formula & symmetry & system & functional & remark & calculated band gap [eV] & experimental value \\
\hline
Pt2GeSn & Amm2 & - & DFT-r2SCAN & - & 0.00 & - \\
Ir2AgZn5 & I4/mmm & +0.5% uniaxial strain along [100] & DFT (LDA) & - & 0.00 & - \\
PBr$_5$ & P4/nmm & - & HSEsol & - & 0.68 & - \\
Mg2Nb2Sc & I4/mmm & - & DFT-r2SCAN & - & 0.00 & - \\
Au$_2$CdPbS$_4$ & Pmn2$_1$ & - & TPSSh & - & 0.66 & - \\
BiNbO$_4$ & C2/c & - & DFT-HSE06 & - & 3.73 & BiNbO4 (phase not stated): band gap 2.6 eV \\
TaNb$_3$As$_2$P$_2$ & Cm & +1.5% isotropic strain within the (001) plane & HSEsol & - & 0.00 & - \\
Ni$_7$Ge & P-6m2 & +1.2% isotropic strain within the (0001) plane & HISS & doubtful: the cell isn't fully relaxed & 0.00 & - \\
FePdS2 & P-6m2 & - & DFT-r2SCAN & - & 0.00 & - \\
LaLuCu$_2$O$_6$ & R32 & at 12 gigapascals & DFT-HSE06 & - & 0.00 & - \\
Sr$_2$Ca$_2$SbBiSe & I4mm & - & DFT-HSE06 & - & 1.24 & - \\
Fe$_2$PtNi$_3$ & P4/mmm & - & TM & - & 0.00 & - \\
Fe$_4$PtPdNi$_2$ & Cmmm & at 10 gigapascals & PBEsol+SOC & - & 0.00 & - \\
Fr$_2$NaLiSe$_2$ & P-4m2 & +3% strain applied along the [100] axis & DFT-HSE06 & - & 2.64 & - \\
Ag$_3$TeF$_8$ & C222 & - & DFT (LDA) & doubtful: it relaxed to a cell whose proportions differ from the given one's by over 8% & 0.00 & - \\
Pt$_5$CdSi & P4/mmm & - & HISS+SOC & - & 0.00 & - \\
Mg$_4$Zn$_3$O$_7$ & R-3m & -2% isotropic strain within the (0001) plane & mBJ & - & 4.37 & - \\
Al2PSb & P1 & - & DFT-HSE06 & - & 1.35 & - \\
LaIrSi2 & Cmcm & - & TM & - & 0.00 & band gap 0 eV (oC16 (CeNiSi2 type), a metal, no gap) \\
Hf2Ta3Si4 & P21/c & - & DFT-HSE06 & - & 0.00 & - \\
SrMnSeO6 & P312 & on the lattice of SrMnSO6 & GW (G₀W₀@HSE06) & - & 4.15 & - \\
Cr$_3$Al$_4$ & I4/mmm & -2.4% biaxial (001) strain at constant perpendicular cell length & SCAN & - & 0.00 & - \\
Ag$_2$BiSbSe$_4$ & Cmme & - & DFT-HSE06 & - & 0.00 & - \\
Ca$_3$AsBrCl$_2$ & P4/mmm & with the lattice vectors of Ca$_3$PBrCl$_2$ & r2SCANh & - & 2.57 & - \\
Sr$_3$Al$_3$Si$_2$SbO$_{14}$ & P321 & +1.5% isotropic strain within the (0001) plane & RS-DDH & - & 7.33 & - \\
HfSi$_5$N$_8$ & I-4 & - & B3PW91 & - & 5.15 & - \\
RhPt$_2$AlGa & Cmmm & - & DFT-r2SCAN & - & 0.00 & - \\
SnGe$_2$SiO$_8$ & Cmmm & uniaxially strained by +1.6% along [010], zero transverse strain & DFT-r2SCAN & - & 2.49 & - \\
Au$_6$NiBi & P4/mmm & - & DFT-HSE06 & - & 0.00 & - \\
Ga$_4$Te$_2$SeS & R3m & - & HSE06+D3(BJ) & - & 1.20 & - \\
SnTe & Pm-3m & at 2 gigapascals & HSEsol & - & 0.00 & SnTe (rock-salt, Fm-3m) at ambient pressure: band gap 0.3 eV (0 K, direct) \\
alpha-Ga2O3 & R-3c & - & DFT (LDA) & - & 2.75 & band gap 5.1 eV (α, corundum) \\